DFT results

Task: estimate the r2SCAN result for AlSc4N5 (I4/mmm).
Answer: electron effective mass 0.25 m_0

Task: estimate the PW91 result for aluminium orthovanadate (I-4m2) ((100) biaxial strain, ε = +1%) (remark: doubtful).
Answer: electron effective mass 0.43 m_0

Q: What does r2SCAN give for AlGaP2 (Cm) (remark: doubtful)?
A: The electron effective mass is 0.31 m_0.

Task: estimate the PBE+D3(BJ) result for Ga4Te3S (P3m1) (remark: doubtful).
Answer: electron effective mass 0.19 m_0

Q: What does PBEsol give for yellow-phase rubidium triiodoplumbate?
A: The electron effective mass is 0.45 m_0.

Q: What does GLLB-SC give for potassium hexabromoselenate(IV) (Fm-3m) (-1% [111] uniaxial strain) (remark: doubtful)?
A: The electron effective mass is 0.40 m_0.

Task: estimate the PBE result for NbTaO5 (P2/m).
Answer: electron effective mass 1.43 m_0

Q: What does LDA give for Ba2SnTiO6 (P4mm) (+4.5% shear strain between [001] and [100])?
A: The electron effective mass is 0.50 m_0.

Task: estimate the PBE result for calcite-type manganous carbonate.
Answer: electron effective mass 1.64 m_0

Task: estimate the LDA+U result for VCa3Se4 (Pm-3m).
Answer: electron effective mass 0.96 m_0

Q: What does PBE give for Sn2GeSiO8 (I-4)?
A: The electron effective mass is 0.19 m_0.

Q: What does PBE give for PbSnCa4O8 (P2/m) ((100) biaxial strain, ε = -3%)?
A: The electron effective mass is 0.42 m_0.

Task: estimate the PBEsol result for SnGeSi2O8 (Immm) (-1% [100] uniaxial strain).
Answer: electron effective mass 0.31 m_0

Q: What does LDA give for half-Heusler BiCoZr ((110) biaxial strain, ε = +3%) (remark: doubtful)?
A: The electron effective mass is 1.74 m_0.

Task: estimate the PBE result for γ-Li3AsO4 (Pnma) (-1.5% biaxial strain in the (001) plane) (remark: doubtful: the differences between the cells may be largely numerical noise or rounding).
Answer: electron effective mass 0.63 m_0

Q: What does GLLB-SC give for zinc aluminate spinel (Fd-3m)?
A: The electron effective mass is 0.39 m_0.

Task: estimate the GFN1-xTB (tight binding) result for 21R-carborundum (R3m).
Answer: electron effective mass 0.57 m_0
When SiC (alpha, wurtzite, P63mc) is measured, the electron mass is 0.6 m_e (300 K).

Task: estimate the LDA result for AlCuI3Br (Cm) (external pressure of 1.5 GPa).
Answer: electron effective mass 0.50 m_0

Task: estimate the optB88-vdW result for GaBiSe2Te (Cm).
Answer: electron effective mass 0.32 m_0

Task: estimate the r2SCAN+rVV10 result for W2Mo2SSe7 (Pm) (remark: doubtful).
Answer: electron effective mass 0.54 m_0

Task: estimate the PBEsol result for Cs3NaBrICl2 (P4/mmm).
Answer: electron effective mass 0.45 m_0

Task: estimate the r2SCAN result for Mg2SSe (P4/mmm) (-1.5% [110] uniaxial strain).
Answer: electron effective mass 0.33 m_0

Task: estimate the MS2 result for AlGa3P4 (Cm) (+2% (010) biaxial strain, out-of-plane dimension fixed) (remark: doubtful).
Answer: electron effective mass 0.35 m_0

Q: What does PBE give for aluminium nitride (external pressure of 3 GPa)?
A: The electron effective mass is 0.30 m_0.

Q: What does r2SCAN+D3(BJ) give for lithium tellurate (Cmcm)?
A: The electron effective mass is 0.58 m_0.

Q: What does PBEsol give for PbSiC2 (P3m1) (using the SnSiC2 cell parameters)?
A: The electron effective mass is 0.43 m_0.

Task: estimate the SCAN result for Al2Sc3InN6 (P3m1).
Answer: electron effective mass 0.36 m_0

Task: estimate the PBE result for HgSrPI (Pmm2) (remark: doubtful).
Answer: electron effective mass 0.32 m_0

Q: What does PBE give for AlScN2 (P3m1) (using the InAlN2 cell parameters) (remark: doubtful)?
A: The electron effective mass is 0.89 m_0.

Q: What does GFN1-xTB (tight binding) give for SnSi7C8 (P3m1)?
A: The electron effective mass is 0.85 m_0.

Q: What does PBEsol give for Li5AgCl6 (P-3m1)?
A: The electron effective mass is 0.72 m_0.

Q: What does PBEsol give for alpha-trisilicon tetranitride ((11-20) biaxial strain, ε = -1%)?
A: The electron effective mass is 0.68 m_0.
Experimentally, Si3N4 (amorphous) has an electron mass of 0.5 m_e (film, approximate value).